| Formula | Symmetry | System | Theory | Remark | Result |
|---|---|---|---|---|---|
| HfO2/GaN(0001) | - | Hf atom (bonded to 4 O at 1.96 to 2.18 Å and 2 N at 2.29 to 2.53 Å; 1.0 Å into the amorphous HfO2 from the interface at the N face (000-1) of GaN) in a stack | HSE06 ΔSCF | atoms' shifts narrowly missed their lab check; one small model of the interface; the frozen core made Hf's shifts 21% too large in test molecules | core-level Hf 4f binding-energy shift (relative to the mean line inside the amorphous HfO2) 0.13 eV |
| baddeleyite-type HfO2 | - | complex formed by N incorporated on the O sublattice and Sn incorporated on the Hf sublattice, charge -1, on the O site with 4 Hf at 2.14 to 2.25 Å, atom: Hf with 6 O at 2.06 to 2.26 Å and 1 N at 2.19 Å, 2.2 Å from the defect | HSE06 ΔSCF on r2SCAN geometries | such values missed their lab check, which had only other elements; the frozen core may make Hf's shifts 10 to 20% too large | core-level Hf 4f binding-energy shift (relative to the perfect crystal) -0.66 eV |
| amorphous HfO2 between TiN(001) electrodes with 5.2 more O per nm² | - | Hf atom (bonded to 6 O at 1.96 to 2.54 Å; 2.6 Å from the defect's centre; 5.5 Å into the amorphous HfO2 from the electrode's outer plane) at an O vacancy (4.2 Å into the amorphous HfO2 from the electrode's outer plane) in a stack | PBEsol ΔSCF on r2SCAN geometries | atoms' shifts narrowly missed their lab check; one small model of the interface; the stack has a lower, rebuilt form; includes a wider rearrangement of the stack; atoms move off their sites; the defect has rebonded away from its first site; the shift's zero is unsure by a few tenths of an eV; the frozen core made Hf's shifts 21% too large in test molecules | core-level Hf 4f binding-energy shift (relative to the mean line 3 to 5.5 Å from the metal in the amorphous HfO2 without the defect) 0.19 eV; initial-state part of the Hf 4f shift (relative to the mean line 3 to 5.5 Å from the metal in the amorphous HfO2 without the defect) 0.21 eV; final-state (screening) part of the Hf 4f shift (relative to the mean line 3 to 5.5 Å from the metal in the amorphous HfO2 without the defect) -0.02 eV |
| monoclinic HfO2(010) between Pt(111) electrodes | - | Hf atom (bonded to 7 O at 2.06 to 2.29 Å; 5.1 Å into the monoclinic HfO2(010) from the electrode's outer plane) in a stack | r2SCAN ΔSCF | atoms' shifts narrowly missed their lab check; one small model of the interface; the shift's zero is unsure by a few tenths of an eV; the frozen core made Hf's shifts 21% too large in test molecules | core-level Hf 4f binding-energy shift (relative to the mean line 3 to 5.5 Å from the metal in the monoclinic HfO2(010)) 0.29 eV |
| HfZrO4 | Pc | Al on Hf's site next to F on O's site, polar orthorhombic phase, Hf and Zr in alternate (001) planes, charge 0, on the O site with 2 Hf at 2.04 to 2.13 Å and 1 Zr at 2.17 Å, atom: Hf with 6 O at 2.01 to 2.25 Å and 1 F at 2.39 Å, 2.4 Å from the defect | r2SCAN ΔSCF | such values missed their lab check, which had only other elements; the frozen core may make Hf's shifts 10 to 20% too large | core-level Hf 4f binding-energy shift (relative to the perfect crystal) 0.21 eV; initial-state part of the Hf 4f shift (relative to the perfect crystal) 0.19 eV; final-state (screening) part of the Hf 4f shift (relative to the perfect crystal) 0.02 eV |
| HfO2 (amorphous) on WS2 (monolayer) | - | Hf atom (bonded to 7 O at 2.03 to 2.30 Å; 2.3 Å into the amorphous HfO2 from the interface) in a stack | HSE06 ΔSCF on HSE06+D3(BJ) geometries | atoms' shifts narrowly missed their lab check; one small model of the interface; the frozen core made Hf's shifts 21% too large in test molecules | core-level Hf 4f binding-energy shift (relative to the mean line inside the amorphous HfO2) 0.09 eV |
| HfO2 (amorphous) on WSe2 (monolayer) | - | Hf atom (bonded to 1 F at 1.91 Å and 7 O at 2.06 to 2.66 Å; bonded to the added F; 2.7 Å into the amorphous HfO2 from the interface) at an O dangling bond (backed by one Hf) with F in place of the O (charge 0; 1.3 Å into the amorphous HfO2 from the interface) in a stack | HSE06 ΔSCF on HSE06+D3(BJ) geometries | atoms' shifts narrowly missed their lab check; one small model of the interface; the frozen core made Hf's shifts 21% too large in test molecules | core-level Hf 4f binding-energy shift (relative to the mean line inside the amorphous HfO2 without the defect) 0.15 eV |
| HfO2 on Al2O3 (both amorphous) | - | Hf atom (bonded to 7 O at 1.99 to 2.62 Å; 0.3 Å into the amorphous HfO2 from the interface) in a stack | PBEsol ΔSCF on HSE06 geometries | atoms' shifts narrowly missed their lab check; one small model of the interface; the frozen core made Hf's shifts 21% too large in test molecules | core-level Hf 4f binding-energy shift (relative to the mean line inside the amorphous HfO2) 0.56 eV; initial-state part of the Hf 4f shift (relative to the mean line inside the amorphous HfO2) 0.46 eV; final-state (screening) part of the Hf 4f shift (relative to the mean line inside the amorphous HfO2) 0.10 eV |
| α-quartz SiO2 | - | complex formed by Hf incorporated on the Si sublattice and a vacancy on the Si sublattice, charge 0, atom: Hf with 6 O at 1.89 to 2.77 Å, part of the defect | PBEsol ΔSCF on r2SCAN geometries | such values missed their lab check, which had only other elements; the frozen core may make Hf's shifts 10 to 20% too large | core-level Hf 4f binding-energy shift (relative to Hf on Si's site at charge 0) 0.38 eV |
| o-HfO2(100) on a-SiO2 | - | Hf atom (bonded to 8 O at 2.07 to 2.44 Å; 1.1 Å into the orthorhombic HfO2 from the interface) in a stack | r2SCAN ΔSCF on HSE06 geometries | atoms' shifts narrowly missed their lab check; one small model of the interface; the frozen core made Hf's shifts 21% too large in test molecules | core-level Hf 4f binding-energy shift (relative to the mean line inside the orthorhombic HfO2) 0.42 eV |
| amorphous HfO2 on amorphous In2O3 | - | Hf atom (bonded to 8 O at 2.05 to 2.63 Å; 2.4 Å into the amorphous HfO2 from the interface) in a stack | PBEsol ΔSCF on HSE06 geometries | atoms' shifts narrowly missed their lab check; one small model of the interface; the frozen core made Hf's shifts 21% too large in test molecules | core-level Hf 4f binding-energy shift (relative to the mean line inside the amorphous HfO2) -0.43 eV; initial-state part of the Hf 4f shift (relative to the mean line inside the amorphous HfO2) -0.36 eV; final-state (screening) part of the Hf 4f shift (relative to the mean line inside the amorphous HfO2) -0.07 eV |
| HfO2/Si(001) stack | - | Hf atom (bonded to 5 O at 2.04 to 2.21 Å and 1 Si at 2.93 Å; 1.9 Å from the defect's centre; 2.5 Å into the amorphous HfO2 from the interface) at an O vacancy (charge 0; 0.9 Å into the amorphous HfO2 from the interface) in a stack | PBEsol ΔSCF on HSE06 geometries | atoms' shifts narrowly missed their lab check; one small model of the interface; without the defect, a final state kept from drawing electrons into an empty level; the frozen core made Hf's shifts 21% too large in test molecules | core-level Hf 4f binding-energy shift (relative to the same atom without the defect) -0.14 eV; initial-state part of the Hf 4f shift (relative to the same atom without the defect) 0.31 eV; final-state (screening) part of the Hf 4f shift (relative to the same atom without the defect) -0.45 eV |